[r2SCAN+rVV10] Cd4BeS5 (I-4), (210) surface: surface energy per unit area = 0.60 J/m²